DFT results

crystal & case & functional & remark & defect-induced Zn 2p core-level binding-energy shift without final-state effects, for an individual atom 4.7 Å from the defect centre [eV] \\
\hline
amorphous HfO2 on amorphous InGaZn4O7 & O vacancy with added 2 H (charge +4; 1.2 Å into the amorphous InGaZn4O7 from the interface; nearest its centre are O at 1.4 Å, H at 1.7 Å and Zn at 2.0 Å) in a stack & PBEsol on HSE06 geometries & atoms' shifts narrowly missed their lab check; one small model of the interface; includes a wider rearrangement of the stack; the passivant doesn't stay bonded at the defect & 0.65 \\